Computed values

Crystal & Case & Theory & Density of states within about 0.2 eV of the Fermi level [states/eV per atom] & Mean Fermi velocity [10⁵ m/s] & Energy relative to the unstrained cell [meV/atom] & Uniaxial stress, positive in tension [GPa] \\
\hline
hcp lanthanum & -2.4% [11-20] uniaxial strain & r2SCAN+D3(BJ) & 1.791 & 3.673 & 2.562 & -0.844 \\